Relaxed structures from a DFT study of the etch step (*NH)(*O)SiF2 + HF(g) + NH3(g) → (*NH)SiF3 + *OH + NH3(g) (HF breaking the Si-O back bond, with NH3 as the proton's relay; once the site has reacted with 1 HF) on amorphous Si2N2O with 1.7 NH2, 3.4 OH and 3.4 NH per nm²

They can include metastable forms, forms that only their symmetry keeps from distorting, and reference structures, such as a clean host or a free molecule. Many lattices were held, and may come from another functional. Learned potentials proposed many of the starting structures, and made any amorphous part.

A slab (3 F, 28 H, 39 N, 17 O and 35 Si atoms), relaxed in r2SCAN+rVV10 with the first 43 atoms held:
122
Lattice="10.922 0 0 0.0679 10.7905 0 0 0 27.5" pbc="T T F"
H 0.708 9.594 6
H 10.115 7.177 6.79
N 0.896 10.101 6.853
H 7.609 5.787 6.981
H 4.85 7.588 7.139
H 3.106 3.447 7.18
H 0.412 4.178 7.151
H 6.426 8.573 7.28
H 3.903 5.499 7.486
H 7.761 3.693 7.649
O 9.733 1.228 7.785
H 4.053 0.94 7.923
N 7.094 8.241 7.956
Si 10.594 10.637 7.956
N 2.712 3.195 8.079
Si 4.576 6.609 8.206
Si 7.427 6.565 8.23
Si 10.137 7.73 8.165
N 9.49 9.339 8.226
N 7.232 0.273 8.261
Si 1.631 9.395 8.302
H 3.095 9.39 8.338
N 7.762 3.069 8.437
Si 1.142 3.917 8.402
H 6.286 0.528 8.525
Si 8.35 1.501 8.583
N 0.922 7.84 8.628
Si 3.59 1.934 8.909
Si 7.85 9.495 8.861
N 6.018 6.035 9.082
N 8.939 6.819 9.06
N 0.775 10.541 9.269
N 3.588 7.161 9.469
O 0.424 2.97 9.571
N 1.164 5.246 9.554
Si 1.85 6.815 9.665
O 4.874 2.335 9.835
O 2.588 1.441 10.069
Si 8.107 3.356 10.133
N 8.503 1.684 10.305
N 9.365 4.446 10.44
Si 9.002 6.091 10.548
Si 0.161 4.258 10.594
Si 1.467 0.427 10.614
N 7.659 9.665 10.606
Si 6.156 5.46 10.715
N 6.688 3.831 10.952
Si 3.834 7.156 11.186
Si 7.775 0.543 11.258
Si 5.555 2.582 11.298
N 7.503 6.337 11.342
O 10.334 6.606 11.296
N 2.102 7.233 11.349
O 2.448 10.004 11.267
O 4.787 5.867 11.486
N 0.465 1.016 11.921
N 6.276 1.122 11.964
O 4.416 8.343 12.136
Si 1.807 8.751 12.074
N 0.142 9.08 12.126
O 4.597 3.39 12.309
N 0.391 3.996 12.347
Si 7.975 9.208 12.299
N 8.814 10.722 12.53
Si 10.421 7.606 12.588
Si 10.478 10.596 12.71
Si 0.865 2.413 12.883
Si 7.953 6.426 12.977
N 8.813 7.906 12.966
N 2.483 2.286 13.336
Si 5.925 0.171 13.419
N 6.636 9.326 13.378
N 8.895 5.147 13.647
Si 4 8.969 13.638
Si 3.708 3.437 13.653
Si 10.645 5.025 13.725
N 0.339 6.672 13.733
N 2.342 8.599 13.713
N 4.311 10.678 13.684
N 6.808 6.448 14.227
O 0.049 2.126 14.3
O 3.298 4.861 14.259
Si 3.288 1.143 14.362
O 10.696 10.454 14.355
O 6.647 0.935 14.693
Si 6.454 8.1 14.658
N 4.449 2.384 14.822
Si 1.443 7.537 14.757
O 6.971 3.603 14.926
Si 7.675 5.073 14.917
N 4.805 8.287 14.976
Si 0.396 0.84 15.236
Si 6.055 2.319 15.336
N 0.061 4.544 15.332
N 2.083 0.582 15.45
H 0.321 3.599 15.545
H 4.282 7.585 15.487
H 10.908 9.033 15.464
H 0.683 5.182 15.814
N 2.394 6.618 15.848
F 4.974 5.165 15.945
O 0.603 8.408 15.876
O 7.45 8.428 15.932
H 2.337 10.482 15.907
Si 3.336 5.185 15.965
H 7.715 9.352 16
F 2.603 3.811 16.41
N 8.16 5.47 16.534
H 8.346 6.474 16.579
O 10.549 0.927 16.671
H 9.043 5.001 16.743
H 2.244 7.009 16.773
N 6.137 2.181 17.081
H 0.196 1.124 17.419
H 5.38 1.6 17.431
H 7.007 1.755 17.392
H 6.84 5.161 17.715
F 3.545 5.535 17.679
H 6.02 3.73 17.949
H 5.151 5.175 18.13
N 6.073 4.728 18.309
H 6.311 4.753 19.294

A slab (3 F, 28 H, 39 N, 17 O and 35 Si atoms), relaxed in r2SCAN+rVV10 with the first 43 atoms held:
122
Lattice="10.922 0 0 0.0679 10.7905 0 0 0 27.5" pbc="T T F"
H 0.708 9.594 6
H 10.115 7.177 6.79
N 0.896 10.101 6.853
H 7.609 5.787 6.981
H 4.85 7.588 7.139
H 3.106 3.447 7.18
H 0.412 4.178 7.151
H 6.426 8.573 7.28
H 3.903 5.499 7.486
H 7.761 3.693 7.649
O 9.733 1.228 7.785
H 4.053 0.94 7.923
N 7.094 8.241 7.956
Si 10.594 10.637 7.956
N 2.712 3.195 8.079
Si 4.576 6.609 8.206
Si 7.427 6.565 8.23
Si 10.137 7.73 8.165
N 9.49 9.339 8.226
N 7.232 0.273 8.261
Si 1.631 9.395 8.302
H 3.095 9.39 8.338
N 7.762 3.069 8.437
Si 1.142 3.917 8.402
H 6.286 0.528 8.525
Si 8.35 1.501 8.583
N 0.922 7.84 8.628
Si 3.59 1.934 8.909
Si 7.85 9.495 8.861
N 6.018 6.035 9.082
N 8.939 6.819 9.06
N 0.775 10.541 9.269
N 3.588 7.161 9.469
O 0.424 2.97 9.571
N 1.164 5.246 9.554
Si 1.85 6.815 9.665
O 4.874 2.335 9.835
O 2.588 1.441 10.069
Si 8.107 3.356 10.133
N 8.503 1.684 10.305
N 9.365 4.446 10.44
Si 9.002 6.091 10.548
Si 0.161 4.258 10.594
Si 1.467 0.427 10.614
N 7.661 9.663 10.606
Si 6.156 5.46 10.715
N 6.688 3.831 10.952
Si 3.833 7.155 11.186
Si 7.775 0.541 11.256
Si 5.556 2.581 11.298
N 7.503 6.337 11.344
O 10.334 6.606 11.298
N 2.101 7.233 11.349
O 2.448 10.004 11.267
O 4.787 5.866 11.486
N 0.467 1.015 11.923
N 6.276 1.119 11.959
O 4.415 8.341 12.136
Si 1.807 8.751 12.074
N 0.142 9.08 12.126
O 4.602 3.386 12.315
N 0.392 3.997 12.348
Si 7.975 9.207 12.299
N 8.814 10.722 12.53
Si 10.421 7.606 12.589
Si 10.477 10.596 12.71
Si 0.868 2.413 12.884
Si 7.953 6.428 12.98
N 8.814 7.907 12.969
N 2.486 2.287 13.341
Si 5.925 0.168 13.412
N 6.635 9.325 13.375
N 8.894 5.147 13.649
Si 3.999 8.968 13.637
Si 3.713 3.435 13.659
Si 10.644 5.025 13.727
N 0.338 6.672 13.735
N 2.341 8.599 13.713
N 4.311 10.678 13.682
N 6.81 6.453 14.231
O 0.051 2.125 14.299
O 3.304 4.86 14.262
Si 3.29 1.141 14.364
O 10.692 10.453 14.355
O 6.651 0.933 14.681
Si 6.452 8.105 14.66
N 4.452 2.38 14.83
Si 1.444 7.536 14.758
O 6.969 3.606 14.924
Si 7.673 5.075 14.919
N 4.802 8.288 14.975
Si 0.397 0.838 15.233
Si 6.062 2.314 15.333
N 0.061 4.542 15.334
N 2.083 0.575 15.446
H 0.327 3.598 15.543
H 4.279 7.586 15.486
H 10.907 9.031 15.468
H 0.68 5.182 15.816
N 2.396 6.618 15.849
F 4.977 5.171 15.949
O 0.606 8.409 15.879
O 7.437 8.449 15.938
H 2.335 10.473 15.897
Si 3.339 5.186 15.967
H 7.716 9.37 15.984
F 2.608 3.812 16.412
N 8.151 5.466 16.54
H 8.331 6.47 16.596
O 10.553 0.925 16.67
H 9.035 5 16.751
H 2.246 7.011 16.773
N 6.192 2.161 17.074
H 7.115 1.826 17.346
H 0.204 1.131 17.413
H 5.522 1.485 17.429
H 6.818 5.14 17.721
F 3.546 5.537 17.682
H 6.012 3.701 17.954
H 5.131 5.142 18.136
N 6.056 4.699 18.313
H 6.296 4.726 19.297

A slab (3 F, 28 H, 39 N, 17 O and 35 Si atoms), relaxed in r2SCAN+rVV10 with the first 43 atoms held:
122
Lattice="10.922 0 0 0.0679 10.7905 0 0 0 27.5" pbc="T T F"
H 0.708 9.594 6
H 10.115 7.177 6.79
N 0.896 10.101 6.853
H 7.609 5.787 6.981
H 4.85 7.588 7.139
H 3.106 3.447 7.18
H 0.412 4.178 7.151
H 6.426 8.573 7.28
H 3.903 5.499 7.486
H 7.761 3.693 7.649
O 9.733 1.228 7.785
H 4.053 0.94 7.923
N 7.094 8.241 7.956
Si 10.594 10.637 7.956
N 2.712 3.195 8.079
Si 4.576 6.609 8.206
Si 7.427 6.565 8.23
Si 10.137 7.73 8.165
N 9.49 9.339 8.226
N 7.232 0.273 8.261
Si 1.631 9.395 8.302
H 3.095 9.39 8.338
N 7.762 3.069 8.437
Si 1.142 3.917 8.402
H 6.286 0.528 8.525
Si 8.35 1.501 8.583
N 0.922 7.84 8.628
Si 3.59 1.934 8.909
Si 7.85 9.495 8.861
N 6.018 6.035 9.082
N 8.939 6.819 9.06
N 0.775 10.541 9.269
N 3.588 7.161 9.469
O 0.424 2.97 9.571
N 1.164 5.246 9.554
Si 1.85 6.815 9.665
O 4.874 2.335 9.835
O 2.588 1.441 10.069
Si 8.107 3.356 10.133
N 8.503 1.684 10.305
N 9.365 4.446 10.44
Si 9.002 6.091 10.548
Si 0.161 4.258 10.594
Si 1.457 0.438 10.612
N 7.654 9.656 10.608
Si 6.157 5.46 10.723
N 6.688 3.829 10.954
Si 3.832 7.166 11.181
Si 7.763 0.54 11.255
Si 5.543 2.587 11.309
O 10.336 6.619 11.285
N 2.098 7.258 11.342
O 2.446 10.03 11.27
N 7.517 6.312 11.376
O 4.792 5.882 11.49
N 0.433 1.037 11.902
N 6.269 1.12 11.971
O 4.422 8.357 12.113
Si 1.81 8.778 12.076
N 0.14 9.116 12.142
O 4.605 3.433 12.315
N 0.444 4.008 12.331
Si 7.971 9.195 12.306
N 8.796 10.718 12.531
Si 10.426 7.634 12.566
Si 10.46 10.629 12.72
Si 0.906 2.406 12.858
Si 7.995 6.397 13.011
N 8.822 7.895 12.975
N 2.529 2.19 13.238
Si 5.952 0.156 13.436
N 6.65 9.301 13.403
Si 3.674 3.399 13.641
Si 4.015 8.934 13.636
N 8.976 5.127 13.712
Si 10.746 5.061 13.662
N 0.363 6.706 13.686
N 2.345 8.635 13.701
N 4.356 10.629 13.72
Si 3.308 1.097 14.333
O 0.116 2.221 14.3
O 3.065 4.74 14.253
N 6.862 6.405 14.279
O 10.657 10.566 14.371
O 6.696 0.938 14.692
Si 1.438 7.582 14.75
Si 6.443 8.063 14.677
N 4.472 2.348 14.766
N 4.782 8.156 14.937
O 6.948 3.627 15.035
Si 7.734 5.049 14.962
Si 0.441 0.922 15.238
Si 6.045 2.291 15.344
N 0.429 4.656 15.273
H 4.231 7.391 15.346
N 2.098 0.514 15.392
H 10.904 9.141 15.359
H 0.197 3.728 15.605
H 2.282 10.349 15.721
N 2.368 6.635 15.779
O 0.533 8.473 15.801
Si 2.465 4.863 15.918
H 10.947 5.338 15.913
O 7.402 8.421 15.97
H 7.71 9.334 15.989
F 2.298 3.202 16.073
F 4.042 4.847 16.553
N 8.218 5.439 16.582
O 10.636 1.102 16.685
H 8.522 6.408 16.665
H 2.227 6.997 16.719
H 8.912 4.832 17.006
N 6.093 2.092 17.089
H 0.335 1.335 17.382
H 5.266 1.593 17.407
H 6.902 1.555 17.392
F 1.769 4.977 17.466
H 6.789 5.122 17.707
H 5.092 4.953 17.76
H 6.058 3.611 17.919
N 5.988 4.645 18.191
H 6.007 4.793 19.193

A slab (3 F, 28 H, 39 N, 17 O and 35 Si atoms), relaxed in r2SCAN+rVV10 with the first 43 atoms held:
122
Lattice="10.922 0 0 0.0679 10.7905 0 0 0 27.5" pbc="T T F"
H 0.708 9.594 6
H 10.115 7.177 6.79
N 0.896 10.101 6.853
H 7.609 5.787 6.981
H 4.85 7.588 7.139
H 3.106 3.447 7.18
H 0.412 4.178 7.151
H 6.426 8.573 7.28
H 3.903 5.499 7.486
H 7.761 3.693 7.649
O 9.733 1.228 7.785
H 4.053 0.94 7.923
N 7.094 8.241 7.956
Si 10.594 10.637 7.956
N 2.712 3.195 8.079
Si 4.576 6.609 8.206
Si 7.427 6.565 8.23
Si 10.137 7.73 8.165
N 9.49 9.339 8.226
N 7.232 0.273 8.261
Si 1.631 9.395 8.302
H 3.095 9.39 8.338
N 7.762 3.069 8.437
Si 1.142 3.917 8.402
H 6.286 0.528 8.525
Si 8.35 1.501 8.583
N 0.922 7.84 8.628
Si 3.59 1.934 8.909
Si 7.85 9.495 8.861
N 6.018 6.035 9.082
N 8.939 6.819 9.06
N 0.775 10.541 9.269
N 3.588 7.161 9.469
O 0.424 2.97 9.571
N 1.164 5.246 9.554
Si 1.85 6.815 9.665
O 4.874 2.335 9.835
O 2.588 1.441 10.069
Si 8.107 3.356 10.133
N 8.503 1.684 10.305
N 9.365 4.446 10.44
Si 9.002 6.091 10.548
Si 0.161 4.258 10.594
Si 1.464 0.432 10.62
N 7.653 9.659 10.605
Si 6.153 5.453 10.715
N 6.69 3.823 10.952
Si 3.823 7.157 11.196
Si 7.766 0.537 11.25
Si 5.573 2.553 11.287
N 7.505 6.323 11.349
O 10.331 6.629 11.283
N 2.09 7.247 11.35
O 2.437 10.021 11.305
O 4.788 5.871 11.483
N 0.467 1.053 11.928
N 6.265 1.092 11.958
Si 1.804 8.756 12.109
N 0.138 9.119 12.146
O 4.369 8.348 12.165
O 4.605 3.313 12.293
Si 7.954 9.217 12.306
N 0.421 4.03 12.351
N 8.801 10.729 12.524
Si 10.397 7.647 12.56
Si 10.464 10.638 12.712
Si 0.892 2.44 12.892
Si 7.957 6.429 12.984
N 8.798 7.917 12.96
Si 5.909 0.163 13.435
N 2.495 2.325 13.385
N 6.619 9.322 13.389
Si 3.78 3.426 13.665
Si 10.665 5.085 13.668
N 8.919 5.156 13.659
N 0.308 6.712 13.698
Si 3.961 8.949 13.687
N 2.301 8.592 13.768
N 4.297 10.661 13.758
O 3.572 4.959 14.078
N 6.819 6.442 14.234
O 0.066 2.213 14.314
Si 3.279 1.156 14.419
O 10.654 10.566 14.356
O 6.635 0.941 14.691
Si 6.44 8.09 14.666
O 6.887 3.615 14.786
Si 1.302 7.588 14.807
N 4.434 2.391 14.888
Si 7.658 5.037 14.899
H 3.957 5.182 14.965
N 4.768 8.18 14.975
Si 0.376 0.919 15.263
H 4.357 7.296 15.265
H 10.788 9.19 15.342
Si 6.06 2.321 15.36
H 0.142 3.634 15.433
N 0.135 4.649 15.354
N 2.049 0.607 15.476
H 10.185 4.917 15.845
O 0.396 8.518 15.803
N 2.068 6.557 15.929
O 7.397 8.418 15.956
H 2.285 10.521 15.962
H 7.583 9.348 16.12
F 2.094 3.706 16.545
N 8.24 5.247 16.475
N 4.911 5.377 16.642
H 2.618 7.108 16.584
O 10.507 1.057 16.673
Si 1.488 5.185 16.79
H 5.59 6.106 16.847
H 8.457 6.177 16.811
H 5.38 4.5 16.869
N 6.237 2.348 17.062
H 7.983 4.623 17.225
H 4.173 5.465 17.341
H 0.127 1.257 17.44
H 7.12 2.051 17.456
H 5.478 1.961 17.607
F 0.176 5.195 17.731
F 2.479 5.463 18.092

A slab (3 F, 28 H, 39 N, 17 O and 35 Si atoms), relaxed in r2SCAN+rVV10 with the first 43 atoms held:
122
Lattice="10.922 0 0 0.0679 10.7905 0 0 0 27.5" pbc="T T F"
H 0.708 9.594 6
H 10.115 7.177 6.79
N 0.896 10.101 6.853
H 7.609 5.787 6.981
H 4.85 7.588 7.139
H 3.106 3.447 7.18
H 0.412 4.178 7.151
H 6.426 8.573 7.28
H 3.903 5.499 7.486
H 7.761 3.693 7.649
O 9.733 1.228 7.785
H 4.053 0.94 7.923
N 7.094 8.241 7.956
Si 10.594 10.637 7.956
N 2.712 3.195 8.079
Si 4.576 6.609 8.206
Si 7.427 6.565 8.23
Si 10.137 7.73 8.165
N 9.49 9.339 8.226
N 7.232 0.273 8.261
Si 1.631 9.395 8.302
H 3.095 9.39 8.338
N 7.762 3.069 8.437
Si 1.142 3.917 8.402
H 6.286 0.528 8.525
Si 8.35 1.501 8.583
N 0.922 7.84 8.628
Si 3.59 1.934 8.909
Si 7.85 9.495 8.861
N 6.018 6.035 9.082
N 8.939 6.819 9.06
N 0.775 10.541 9.269
N 3.588 7.161 9.469
O 0.424 2.97 9.571
N 1.164 5.246 9.554
Si 1.85 6.815 9.665
O 4.874 2.335 9.835
O 2.588 1.441 10.069
Si 8.107 3.356 10.133
N 8.503 1.684 10.305
N 9.365 4.446 10.44
Si 9.002 6.091 10.548
Si 0.161 4.258 10.594
Si 1.465 0.428 10.612
N 7.659 9.665 10.606
Si 6.159 5.463 10.721
N 6.69 3.83 10.953
Si 3.831 7.162 11.192
Si 7.774 0.542 11.26
Si 5.57 2.568 11.283
O 10.332 6.607 11.299
O 2.447 10.008 11.268
N 7.509 6.328 11.364
N 2.1 7.239 11.351
O 4.79 5.874 11.491
N 0.456 1.022 11.907
N 6.273 1.116 11.967
Si 1.803 8.759 12.079
N 0.136 9.088 12.114
O 4.394 8.341 12.166
O 4.581 3.361 12.268
N 0.399 4.008 12.336
Si 7.969 9.21 12.3
N 8.808 10.725 12.534
Si 10.419 7.616 12.583
Si 10.475 10.603 12.704
Si 0.844 2.417 12.874
Si 7.969 6.428 13.006
N 8.815 7.915 12.972
Si 5.898 0.172 13.425
N 2.456 2.272 13.353
N 6.622 9.332 13.369
Si 3.726 3.363 13.613
Si 10.668 5.032 13.718
N 8.911 5.15 13.693
N 0.34 6.686 13.73
N 2.308 8.629 13.729
Si 3.969 8.976 13.665
N 4.28 10.688 13.699
O 3.392 4.856 14.146
O 10.916 2.141 14.264
N 6.839 6.478 14.273
O 10.699 10.472 14.344
Si 3.251 1.135 14.41
O 6.609 0.933 14.71
Si 6.453 8.128 14.666
N 4.42 2.38 14.84
O 6.797 3.678 14.798
Si 1.391 7.588 14.781
Si 7.649 5.058 14.94
N 4.808 8.299 14.974
Si 0.352 0.883 15.241
N 0.329 4.521 15.23
Si 6.05 2.335 15.352
N 2.03 0.64 15.501
H 10.854 9.08 15.454
H 0.152 3.623 15.638
Si 3.259 5.27 15.705
H 4.311 7.866 15.74
N 2.36 6.669 15.848
H 0.427 5.247 15.925
O 0.51 8.426 15.877
O 7.431 8.548 15.935
H 7.657 9.486 15.917
H 2.301 10.687 16.163
F 4.73 5.491 16.296
F 2.745 4.103 16.647
N 8.052 5.252 16.584
O 10.536 1.028 16.677
H 9.576 1.107 16.664
H 2.509 7.161 16.736
H 8.658 6.034 16.805
N 6.404 2.25 17.023
H 8.363 4.423 17.076
H 6.076 1.429 17.517
H 6.16 3.071 17.564
H 6.651 7.937 17.72
H 6.217 6.391 17.931
F 3.709 8.028 17.9
H 4.693 7.721 18.089
N 6.044 7.333 18.277
H 6.342 7.376 19.244

A slab (3 F, 28 H, 39 N, 17 O and 35 Si atoms), relaxed in r2SCAN+rVV10 with the first 43 atoms held:
122
Lattice="10.922 0 0 0.0679 10.7905 0 0 0 27.5" pbc="T T F"
H 0.708 9.594 6
H 10.115 7.177 6.79
N 0.896 10.101 6.853
H 7.609 5.787 6.981
H 4.85 7.588 7.139
H 3.106 3.447 7.18
H 0.412 4.178 7.151
H 6.426 8.573 7.28
H 3.903 5.499 7.486
H 7.761 3.693 7.649
O 9.733 1.228 7.785
H 4.053 0.94 7.923
N 7.094 8.241 7.956
Si 10.594 10.637 7.956
N 2.712 3.195 8.079
Si 4.576 6.609 8.206
Si 7.427 6.565 8.23
Si 10.137 7.73 8.165
N 9.49 9.339 8.226
N 7.232 0.273 8.261
Si 1.631 9.395 8.302
H 3.095 9.39 8.338
N 7.762 3.069 8.437
Si 1.142 3.917 8.402
H 6.286 0.528 8.525
Si 8.35 1.501 8.583
N 0.922 7.84 8.628
Si 3.59 1.934 8.909
Si 7.85 9.495 8.861
N 6.018 6.035 9.082
N 8.939 6.819 9.06
N 0.775 10.541 9.269
N 3.588 7.161 9.469
O 0.424 2.97 9.571
N 1.164 5.246 9.554
Si 1.85 6.815 9.665
O 4.874 2.335 9.835
O 2.588 1.441 10.069
Si 8.107 3.356 10.133
N 8.503 1.684 10.305
N 9.365 4.446 10.44
Si 9.002 6.091 10.548
Si 0.161 4.258 10.594
Si 1.466 0.428 10.612
N 7.66 9.664 10.605
Si 6.16 5.463 10.721
N 6.69 3.83 10.954
Si 3.83 7.16 11.194
Si 7.774 0.541 11.259
Si 5.57 2.567 11.283
O 10.333 6.607 11.298
O 2.448 10.008 11.268
N 7.509 6.328 11.365
N 2.099 7.239 11.351
O 4.79 5.872 11.491
N 0.457 1.022 11.907
N 6.271 1.113 11.965
Si 1.802 8.759 12.079
N 0.136 9.088 12.113
O 4.392 8.333 12.177
O 4.58 3.358 12.27
N 0.398 4.008 12.336
Si 7.97 9.209 12.297
N 8.808 10.724 12.534
Si 10.421 7.614 12.582
Si 10.474 10.603 12.703
Si 0.843 2.418 12.874
Si 7.971 6.429 13.006
N 8.817 7.915 12.971
Si 5.895 0.167 13.422
N 2.454 2.276 13.356
N 6.621 9.327 13.362
Si 3.727 3.365 13.615
Si 10.668 5.031 13.72
N 8.91 5.148 13.693
N 0.34 6.684 13.73
N 2.302 8.633 13.731
Si 3.964 8.972 13.672
N 4.276 10.686 13.701
O 3.405 4.861 14.146
O 10.909 2.142 14.26
N 6.843 6.479 14.274
O 10.697 10.472 14.344
Si 3.248 1.135 14.411
O 6.609 0.928 14.705
Si 6.45 8.128 14.664
N 4.418 2.378 14.842
O 6.788 3.677 14.791
Si 1.388 7.587 14.783
Si 7.645 5.053 14.935
N 4.805 8.282 14.971
Si 0.346 0.886 15.24
N 0.321 4.519 15.232
Si 6.049 2.33 15.347
H 10.86 9.088 15.449
N 2.024 0.645 15.502
H 0.162 3.621 15.645
Si 3.28 5.285 15.704
H 4.347 8.027 15.838
H 0.482 5.242 15.918
N 2.35 6.665 15.851
O 0.506 8.428 15.877
O 7.424 8.566 15.932
H 7.68 9.495 15.878
H 2.296 10.695 16.167
F 4.748 5.504 16.297
F 2.763 4.115 16.642
N 8.05 5.231 16.584
O 10.525 1.032 16.674
H 9.567 1.129 16.653
H 2.522 7.17 16.725
H 8.706 5.974 16.797
N 6.414 2.241 17.017
H 8.329 4.382 17.062
H 6.119 1.402 17.501
H 6.14 3.046 17.567
H 6.77 7.943 17.786
F 3.864 8.046 17.791
H 6.348 6.381 17.859
H 4.846 7.694 18.03
N 6.144 7.295 18.265
H 6.383 7.269 19.25

A slab (3 F, 28 H, 39 N, 17 O and 35 Si atoms), relaxed in r2SCAN+rVV10 with the first 43 atoms held:
122
Lattice="10.922 0 0 0.0679 10.7905 0 0 0 27.5" pbc="T T F"
H 0.708 9.594 6
H 10.115 7.177 6.79
N 0.896 10.101 6.853
H 7.609 5.787 6.981
H 4.85 7.588 7.139
H 3.106 3.447 7.18
H 0.412 4.178 7.151
H 6.426 8.573 7.28
H 3.903 5.499 7.486
H 7.761 3.693 7.649
O 9.733 1.228 7.785
H 4.053 0.94 7.923
N 7.094 8.241 7.956
Si 10.594 10.637 7.956
N 2.712 3.195 8.079
Si 4.576 6.609 8.206
Si 7.427 6.565 8.23
Si 10.137 7.73 8.165
N 9.49 9.339 8.226
N 7.232 0.273 8.261
Si 1.631 9.395 8.302
H 3.095 9.39 8.338
N 7.762 3.069 8.437
Si 1.142 3.917 8.402
H 6.286 0.528 8.525
Si 8.35 1.501 8.583
N 0.922 7.84 8.628
Si 3.59 1.934 8.909
Si 7.85 9.495 8.861
N 6.018 6.035 9.082
N 8.939 6.819 9.06
N 0.775 10.541 9.269
N 3.588 7.161 9.469
O 0.424 2.97 9.571
N 1.164 5.246 9.554
Si 1.85 6.815 9.665
O 4.874 2.335 9.835
O 2.588 1.441 10.069
Si 8.107 3.356 10.133
N 8.503 1.684 10.305
N 9.365 4.446 10.44
Si 9.002 6.091 10.548
Si 0.161 4.258 10.594
Si 1.463 0.43 10.613
N 7.656 9.663 10.608
Si 6.159 5.463 10.719
N 6.69 3.831 10.952
Si 3.834 7.163 11.189
Si 7.774 0.54 11.257
Si 5.573 2.568 11.281
O 10.332 6.604 11.304
O 2.445 10.013 11.273
N 7.508 6.328 11.36
N 2.102 7.239 11.352
O 4.79 5.873 11.49
N 0.446 1.021 11.905
N 6.276 1.118 11.963
Si 1.805 8.758 12.079
N 0.138 9.085 12.114
O 4.405 8.345 12.154
O 4.583 3.367 12.262
N 0.39 4.007 12.342
Si 7.962 9.213 12.309
N 8.807 10.725 12.533
Si 10.414 7.617 12.586
Si 10.47 10.598 12.701
Si 0.833 2.414 12.874
Si 7.958 6.426 13.003
N 8.809 7.912 12.969
N 2.452 2.265 13.324
Si 5.918 0.189 13.436
N 6.628 9.344 13.392
Si 3.699 3.379 13.586
Si 10.659 5.039 13.721
N 8.905 5.156 13.695
N 0.336 6.696 13.741
N 2.328 8.625 13.724
Si 3.992 8.982 13.655
N 4.297 10.695 13.694
O 3.313 4.861 14.102
O 10.927 2.13 14.279
N 6.821 6.473 14.26
O 10.698 10.456 14.341
Si 3.259 1.141 14.379
O 6.604 0.983 14.704
Si 6.461 8.126 14.69
N 4.397 2.414 14.828
Si 1.409 7.591 14.779
O 6.889 3.651 14.902
Si 7.658 5.087 14.966
N 4.809 8.316 14.99
Si 0.362 0.856 15.229
N 0.308 4.516 15.237
Si 6.008 2.36 15.376
N 2.05 0.608 15.469
H 10.827 9.031 15.503
H 0.087 3.618 15.625
H 4.3 7.692 15.602
Si 3.264 5.254 15.678
N 2.39 6.673 15.838
H 0.363 5.236 15.942
O 0.558 8.435 15.901
O 7.457 8.464 15.952
H 2.304 10.528 15.96
F 4.785 5.443 16.114
H 7.591 9.404 16.114
F 2.768 4.094 16.633
N 8.079 5.416 16.584
O 10.5 0.978 16.65
H 8.485 6.334 16.735
H 2.349 6.977 16.811
N 6.053 2.293 17.094
H 8.595 4.713 17.095
H 0.138 1.01 17.429
H 5.321 1.726 17.505
H 6.937 2.026 17.511
H 6.32 5.577 18.127
H 5.507 4.2 18.304
F 3.468 6.382 18.427
H 4.361 5.865 18.565
N 5.593 5.14 18.696
H 5.937 5.059 19.646

A slab (3 F, 25 H, 38 N, 17 O and 35 Si atoms), relaxed in r2SCAN+rVV10 with the first 43 atoms held:
118
Lattice="10.922 0 0 0.0679 10.7905 0 0 0 27.5" pbc="T T F"
H 0.708 9.594 6
H 10.115 7.177 6.79
N 0.896 10.101 6.853
H 7.609 5.787 6.981
H 4.85 7.588 7.139
H 3.106 3.447 7.18
H 0.412 4.178 7.151
H 6.426 8.573 7.28
H 3.903 5.499 7.486
H 7.761 3.693 7.649
O 9.733 1.228 7.785
H 4.053 0.94 7.923
N 7.094 8.241 7.956
Si 10.594 10.637 7.956
N 2.712 3.195 8.079
Si 4.576 6.609 8.206
Si 7.427 6.565 8.23
Si 10.137 7.73 8.165
N 9.49 9.339 8.226
N 7.232 0.273 8.261
Si 1.631 9.395 8.302
H 3.095 9.39 8.338
N 7.762 3.069 8.437
Si 1.142 3.917 8.402
H 6.286 0.528 8.525
Si 8.35 1.501 8.583
N 0.922 7.84 8.628
Si 3.59 1.934 8.909
Si 7.85 9.495 8.861
N 6.018 6.035 9.082
N 8.939 6.819 9.06
N 0.775 10.541 9.269
N 3.588 7.161 9.469
O 0.424 2.97 9.571
N 1.164 5.246 9.554
Si 1.85 6.815 9.665
O 4.874 2.335 9.835
O 2.588 1.441 10.069
Si 8.107 3.356 10.133
N 8.503 1.684 10.305
N 9.365 4.446 10.44
Si 9.002 6.091 10.548
Si 0.161 4.258 10.594
Si 1.464 0.431 10.614
N 7.665 9.662 10.611
Si 6.163 5.46 10.719
N 6.686 3.828 10.951
Si 3.832 7.195 11.18
Si 7.785 0.536 11.261
Si 5.583 2.544 11.279
O 10.327 6.612 11.302
N 2.104 7.242 11.349
O 2.444 10.006 11.263
N 7.506 6.327 11.359
O 4.793 5.894 11.509
N 0.47 1.026 11.918
N 6.285 1.102 11.963
Si 1.792 8.76 12.074
N 0.128 9.088 12.102
O 4.396 8.368 12.154
O 4.595 3.285 12.281
N 0.384 4.016 12.34
Si 7.959 9.222 12.321
N 8.815 10.73 12.541
Si 10.404 7.624 12.586
Si 10.481 10.603 12.712
Si 0.834 2.43 12.891
Si 7.954 6.431 13.005
N 8.799 7.917 12.975
Si 5.898 0.195 13.44
N 2.437 2.334 13.407
H 4.206 5.496 13.38
N 6.616 9.354 13.396
Si 3.739 3.399 13.629
Si 10.659 5.042 13.728
N 8.9 5.166 13.7
N 0.328 6.702 13.737
N 2.311 8.632 13.719
Si 3.968 9.013 13.66
N 4.272 10.726 13.72
O 3.572 4.99 13.916
N 6.797 6.475 14.249
O 10.883 2.117 14.258
O 10.719 10.436 14.344
Si 3.238 1.179 14.447
O 6.577 0.979 14.72
Si 6.439 8.126 14.684
O 6.782 3.702 14.794
Si 1.403 7.591 14.773
N 4.385 2.437 14.902
Si 7.638 5.078 14.953
N 4.78 8.294 14.969
Si 0.331 0.865 15.244
N 0.316 4.496 15.237
H 2.859 5.856 15.328
Si 6.03 2.377 15.382
N 2.013 0.652 15.515
H 4.25 7.618 15.511
H 10.937 3.613 15.608
H 10.82 8.996 15.598
N 2.405 6.646 15.794
O 0.573 8.393 15.935
H 0.27 5.209 15.953
O 7.422 8.447 15.957
H 7.464 9.373 16.214
H 2.286 10.687 16.165
N 8.01 5.303 16.581
O 10.506 0.995 16.674
H 9.546 1.067 16.665
H 8.389 6.19 16.884
N 6.422 2.3 17.041
H 8.323 4.536 17.157
Si 2.278 6.57 17.464
H 6.101 1.498 17.567
H 6.247 3.138 17.582
F 3.337 5.534 18.006
F 0.87 6.08 17.991
F 2.569 7.95 18.161
